Within HSE06, the hafnium–vacancy complex (Hf_Al–V_Al) in alpha-aluminum oxide (charge -1, spin 1/2, about C1 symmetry, nucleus: Al with 6 O at 1.88 to 1.94 Å, part of the defect, 3.66 Å from the atom with the most spin) (remark: the isotropic part lacks core polarization) is found to have a smallest-magnitude principal component of A(²⁷Al) of 0.39 MHz, an intermediate-magnitude principal value of the ²⁷Al hyperfine tensor of -0.74 MHz and a ²⁷Al principal hyperfine constant A_ii (largest in magnitude) of -0.76 MHz.
Within r2SCAN, Be-doped AlSb (F-43m, 5.4×10²⁰ cm⁻³, 3.12% of Al sites substituted) (neutral dopants in a periodic supercell, lattice constants fixed at the undoped r2SCAN+rVV10 values, without SOC) (remark: not checked against measurements) is found to have an energy separation of the L valley from the lowest conduction band minimum in the undoped crystal of 0.229 eV, a doping-induced shift of the L valley relative to the conduction band edge of -0.006 eV, an energy of the zone-centre electron valley measured from the conduction-band edge, without doping of 0.626 eV and a dopant-induced change in the offset of the zone-center conduction valley from the band edge of -0.010 eV.
Within r2SCAN+rVV10, a 3-atom Ti cluster on Mo(110), with half a layer of O in threefold hollows (2×1) (lowest form found, including any reaction with the surface) (remark: it reacts with the surface, and a lower structure may well be missing) is found to have a shortest Ti-Ti internuclear distance in the cluster of 2.91 Å, a d_min(O_surf) of 1.80 Å, a cluster charge by Bader (QTAIM) partitioning of 4.87 e, a m_s of the cluster (Hirshfeld, net) of 0.0 μ_B and an adhesion energy of the cluster to the support, without cluster relaxation energy (positive = attractive) of 15.80 eV.
The zirconium–vacancy complex (Zr_Al–V_N) in aluminum nitride (AlN) (charge +1, spin 1/2, about Cs symmetry, nucleus: Zr with 4 N at 2.04 to 2.79 Å, part of the defect and with the most spin) was studied in DD-PBE0 on HSE06 geometries (remark: hardly checked against measurements for such a metal; much of the isotropic part may be the PAW potential's error; the isotropic part is numerically unsure by about 3 MHz; the orbital term is left out, and may be large; the isotropic part lacks core polarization), where its isotropic hyperfine parameter a for zirconium-91 equals 36.5 MHz.
an O vacancy with added F near the interface of SiO₂ on the polar faces of Al₀.₂₅Ga₀.₇₅N (within amorphous SiO₂, 1.0 Å from interface 1 (Al₀.₂₅Ga₀.₇₅N (0001), metal face, against SiO₂)) was studied in r2SCAN (remark: one site in one model; not checked against measurements), where its binding energy with respect to atomic F (positive = exothermic binding), q = +1 → +1 equals 7.37 eV, its binding energy with respect to atomic F (positive = exothermic binding), q = 0 → 0 equals 5.70 eV and its E_b vs. free F atom (E_F = E_c of Al₀.₂₅Ga₀.₇₅N, > 0 if bound) equals 5.84 eV.
O vacancy with 2 added H atoms near the amorphous HfO₂/amorphous SiO₂ interface (2.0 Å into the a-HfO₂ from interface 1) was studied in r2SCAN (remark: one site in one model; not checked against measurements), where its E_bind(2 H) referenced to free atoms, positive for binding, q = 0 for both initial and final states equals 5.55 eV and its binding energy of 2 H relative to free atoms (positive = bound), with the Fermi level at the conduction band minimum of amorphous HfO₂ equals 4.49 eV.
Within HSE06, a Si dangling bond (backed by three O) near the interface of SiO2 on Si(001) (model 2) (2.6 Å into the amorphous SiO2 from interface 1, total charge 0, reaction: Si• + HF → Si-F + H) (remark: one path at one site in one model; may include a change elsewhere in the stack; not checked against measurements) is found to have a reaction energy ΔE_r with non-interacting reactants and non-interacting products of -1.02 eV.
The reaction 1/2 H2(g) → H(surface) on 4H polytype SiC(112̄0), adsorbed H coverage 22.4 nm⁻² on the initially clean surface (1.07 nm² surface cell) was studied in rev-vdW-DF2//r2SCAN+rVV10 (remark: r2SCAN+rVV10 missed its lab check on metals; a rebuilt layer, which a real surface needn't reach), where its integral reaction energy at this coverage, averaged from zero coverage equals -0.76 eV and its mean reaction energy between 18.7 nm⁻² and this coverage equals 0.11 eV.
the aqueous cleavage of the Si-O bond of Si(OSiH3)2(O⁻)-OSiH3 (a cluster model of SiO2 in an alkali) by OH⁻ (associative pathway, 3 additional explicit waters, etchant concentration 1 mol/L) was studied in ωB97M-V/SMD//B3LYP-D4 (remark: this method missed its lab check; the change with temperature is unreliable; continuum solvation is poor at so high a charge), where its Δ‡G at 80 °C (greatest increase from the reactants or any preceding local minimum) equals 89.3 kJ mol⁻¹ and its per-bond log10 TST rate (rate in s⁻¹) for 1 M etchant at T = 80 °C equals -0.3.
the gas-phase reaction of WBr₅ with (CH₃)₂NNH₂ to form W(CH₃N(CH₃)NH)Br₄ by proton transfer and HBr elimination was studied in ωB97M-V//ωB97X-D3(BJ) (remark: this method missed its lab check on activation energies; strong spin-orbit coupling is left out), where its enthalpic barrier at 298 K from infinitely separated reactants along the doublet reaction path equals -34.9 kJ mol⁻¹.
Within r2SCAN, interstitial Li in Ta4N3 (I4/mmm) (vacancy-ordered rock-salt structure) (remark: not checked against measurements; the ideal crystal is unstable in this method) is found to have a solution energy of Li relative to bulk Li of 3.96 eV.
Within LC-ωPBE-D3(BJ)/SMD//B3LYP-D4, the conversion of Ga(OH)₂(NHGaF₂(H₂O))(H₂O) into GaF₂(OOH)(H₂O) and Ga(OH)₂(NH₂)(H₂O) by reaction with H₂O₂ in water (purely implicit solvation in pure water, undissociated molecules at 1 M) (remark: checked against only a few measurements) is found to have a Gibbs free energy of reaction at 25 °C of 18.4 kJ mol⁻¹.